formula	space group	system	method	result
aluminum tetraoxycarbide (Al4CO4)	#36	under uniaxial strain of +2.25% in the [001] direction	HSE06	distance from carbon to the furthest atom in its first coordination sphere 1.962 angstrom; mean strain normal to the load axis -0.644 %
C2N2	Pbca	at 3 GPa	HSE06+D3	distance from carbon to the furthest atom in its first coordination sphere 1.151 angstrom; ΔV/V_0 -20.82 %
CGe5Si2	#35	at 4 GPa	r2SCAN	distance from carbon to the furthest atom in its first coordination sphere 2.098 angstrom; ΔV/V_0 -3.827 %
CTa2Zr	#65	under biaxial strain of +2% in the (001) plane	r2SCAN	distance from carbon to the furthest atom in its first coordination sphere 2.466 angstrom; out-of-plane strain normal to (001) -0.883 %
AuC4CuRb2	#47	at 1 GPa	HSE06	distance from carbon to the furthest atom in its first coordination sphere 1.239 angstrom; ΔV/V_0 -6.029 %
AgCNS	C2/c	at 4 GPa	PBEsol	distance from carbon to the furthest atom in its first coordination sphere 1.171 angstrom; ΔV/V_0 -12.32 %
CGe7	#38	under biaxial strain of +0.8% in the (001) plane	r2SCAN	distance from carbon to the furthest atom in its first coordination sphere 2.254 angstrom; out-of-plane strain normal to (001) -0.606 %
GeNb3C3Sn	Pmm2	-	r2SCAN+rVV10	distance from carbon to the furthest atom in its first coordination sphere 2.171 angstrom
C3Si2Zr	#44	under uniaxial strain of +3% in the [010] direction	HSE06	distance from carbon to the furthest atom in its first coordination sphere 2.149 angstrom; mean strain normal to the load axis -1.124 %
C2INO	#2	-	HSE06+D3	distance from carbon to the furthest atom in its first coordination sphere 1.194 angstrom
magnesium sesquicarbide (Mg2C3)	#12	under biaxial strain of +1.5% in the (100) plane	HSE06	distance from carbon to the furthest atom in its first coordination sphere 1.320 angstrom; out-of-plane strain normal to (100) -1.472 %
C2HfSi	#26	-	HSE06	distance from carbon to the furthest atom in its first coordination sphere 2.106 angstrom
mercury(II) cyanamide (HgCN2)	#14	under biaxial strain of -3% in the (010) plane	r2SCAN+rVV10	distance from carbon to the furthest atom in its first coordination sphere 1.273 angstrom; out-of-plane strain normal to (010) 2.467 %
CClN	#59	at 6 GPa	HSE06+D3	distance from carbon to the furthest atom in its first coordination sphere 1.155 angstrom; ΔV/V_0 -29.12 %
SiC	Imm2	at 4 GPa	r2SCAN	distance from carbon to the furthest atom in its first coordination sphere 1.617 angstrom; ΔV/V_0 -1.983 %
CN2VW2	#5	at 15 GPa	r2SCAN	distance from carbon to the furthest atom in its first coordination sphere 2.145 angstrom; ΔV/V_0 -3.533 %
CNbZr2	#63	-	PBEsol	distance from carbon to the furthest atom in its first coordination sphere 2.610 angstrom